Simulation summary

Formula; System; Theory; Remark; Result
pristine Mo(110); "H2 adsorbed on a full inhibitor layer of methoxytrimethylsilane (bound by SiMe3(OMe) → SiC4H11O* + ½ H2; 2.6 per nm²), lateral cell area 1.54 nm², under 10 Pa of gas"; transition-state theory on rev-vdW-DF2//r2SCAN+rVV10; "r2SCAN+rVV10 missed its lab check on layers' densities and losses; the adsorbed molecule has a nearly broken bond"; log10 of the equilibrium fractional coverage by the intact molecule, ignoring reactions (250 °C) -6.0
pristine Ru(0001); "(1,3-cyclohexadiene)(p-cymene)ruthenium adsorbed on a full inhibitor layer of bis(dimethylamino)dimethylsilane (bound by SiMe2(NMe2)2 → SiC6H17N2* + ½ H2; 1.9 per nm²), lateral cell area 1.57 nm², under 10 Pa of gas"; transition-state theory on optB88-vdW//r2SCAN+rVV10; "not checked against measurements; with estimated vibrations"; log10 of the equilibrium fractional coverage by the intact molecule, ignoring reactions (250 °C) -6.7
pristine Cu(111); "methoxo(methyl)bis(methylcyclopentadienyl)hafnium adsorbed on a full inhibitor layer of aniline (bound by aniline → C6H6N* + ½ H2; 5.4 per nm²), less one molecule per cell,, lateral cell area 1.48 nm², under 10 Pa of gas"; transition-state theory on rev-vdW-DF2//r2SCAN+rVV10; "not checked against measurements; with estimated vibrations"; log10 of the equilibrium fractional coverage by the intact molecule, ignoring reactions (250 °C) -10.5
a-Al2O3 with an OH site density of 7.2 sites/nm²; "MoO2Cl2 adsorbed on a full inhibitor layer of butyl(dimethylamino)dimethylsilane (bound by SiMe2(nBu)(NMe2) + H* → SiC6H15* + C2H7N; 2.7 per nm²), lateral cell area 1.11 nm², under 10 Pa of gas"; transition-state theory on rev-vdW-DF2//r2SCAN+rVV10; "not checked against measurements; one patch of a glass that a learned potential made; the slab has a lower form; with estimated vibrations"; log10 of the equilibrium fractional coverage by the intact molecule, ignoring reactions (400 °C) -10.6
a-HfO2 with an OH site density of 6.7 sites/nm²; "tetrakis(ethylmethylamido)hafnium adsorbed on a full inhibitor layer of trimethoxy(propyl)silane (bound by Si(nPr)(OMe)3 + H* → SiC5H13O2* + CH4O; 2.5 per nm²), less one molecule per cell,, lateral cell area 1.19 nm², under 10 Pa of gas"; transition-state theory on optB88-vdW//r2SCAN+rVV10; "not checked against measurements; crowded by its periodic images; one patch of a glass that a learned potential made; with estimated vibrations"; log10 of the equilibrium fractional coverage by the intact molecule, ignoring reactions (250 °C) -4.6
bare W(110); "HfCl4 adsorbed on a full inhibitor layer of butanal (bound by butanal → C4H7O* + ½ H2; 4.0 per nm²), less one molecule per cell,, 1.48 nm² cell, gas at 10 Pa"; transition-state theory on optB88-vdW//r2SCAN+rVV10; "not checked against measurements; with estimated vibrations"; log10 of the equilibrium fractional coverage by the intact molecule, ignoring reactions (250 °C) 0.0
O-covered TiN(111) (1 ML O in the sites the next N layer would occupy), 1/3 of the O carrying H; "HfCl4 adsorbed on a full inhibitor layer of trimethoxy(propyl)silane (bound by Si(nPr)(OMe)3 + H* → SiC5H13O2* + CH4O; 1.8 per nm²), lateral cell area 1.62 nm², under 10 Pa of gas"; transition-state theory on optB88-vdW//r2SCAN+rVV10; "not checked against measurements; with estimated vibrations"; log10 of the equilibrium fractional coverage by the intact molecule, ignoring reactions (250 °C) -6.1
a-SiO2 with an OH site density of 4.1 sites/nm²; "H2O adsorbed on a full inhibitor layer of 2,2,6,6-tetramethyl-3,5-heptanedione (enol) (bound by Hthd + OH* → C11H19O2* + H2O; 1.4 per nm²), lateral cell area 1.45 nm², under 10 Pa of gas"; transition-state theory on r2SCAN+rVV10; "this method missed its lab check on layers' densities and losses; one patch of a glass that a learned potential made; the reference surface relaxed to a lower form; the slab has a lower form"; log10 of the equilibrium fractional coverage by the intact molecule, ignoring reactions (250 °C) -6.9
amorphous Si3N4 with 4.3 NH2 and 4.3 NH per nm²; "MoO2Cl2 adsorbed on a full inhibitor layer of 1,2,4-triazole (bound by triazole + NH2* → C2H2N3* + NH3; 3.4 per nm²), less one molecule per cell,, 1.16 nm² cell, gas at 10 Pa"; transition-state theory on optB88-vdW//r2SCAN+rVV10; "not checked against measurements; one patch of a glass that a learned potential made; the slab has a lower form; with estimated vibrations"; log10 of the equilibrium fractional coverage by the intact molecule, ignoring reactions (400 °C) -3.1
w-CoO(0001) with a bridging OH density of 5.7 × 10¹⁴ cm⁻² (Co native oxide model); "H2 adsorbed on a full inhibitor layer of acetic acid (bound by AcOH + OH* → C2H3O2* + H2O; 5.7 per nm²), lateral cell area 1.40 nm², under 10 Pa of gas"; transition-state theory on HSE06-D3(BJ)//r2SCAN+rVV10; r2SCAN+rVV10 missed its lab check on layers' densities and losses; log10 of the equilibrium fractional coverage by the intact molecule, ignoring reactions (250 °C) -8.2
m-ZrO2(-111) hydroxylated with 4.5 bridging OH nm⁻²; "bis(ethylcyclopentadienyl)ruthenium adsorbed on a full inhibitor layer of 3-hexyne (bound by hexyne + H* → C6H11*; 3.0 per nm²), lateral cell area 1.33 nm², under 10 Pa of gas"; transition-state theory on HSE06-D3(BJ)//r2SCAN+rVV10; "not checked against measurements; with estimated vibrations"; log10 of the equilibrium fractional coverage by the intact molecule, ignoring reactions (250 °C) -8.5
Cu2O(100) with 5.6 bridging OH per nm² (a model of copper's native oxide); bis(tert-butylimido)bis(dimethylamido)molybdenum adsorbed, 1.43 nm² cell, gas at 10 Pa; transition-state theory on rev-vdW-DF2//r2SCAN+rVV10; not checked against measurements; log10 of the equilibrium fractional coverage by the intact molecule, ignoring reactions (250 °C) -7.8